Calculated properties

Compound  Symmetry  Case  Method  Density of states N(E) averaged over approximately EF ± 0.2 eV [states/eV per atom]
monoclinic Ir3PdCa2Ge2P2  C2, no. 5  -  r2SCAN  0.439
monoclinic SnInCu  C2/m, no. 12  lattice fixed to that of AuInSn  HSE06  0.425